| Crystal | Symmetry | Method | D(EF) [per eV per atom] |
|---|---|---|---|
| Sc3NiPt2 | P4/mmm | r2SCAN | 0.58 |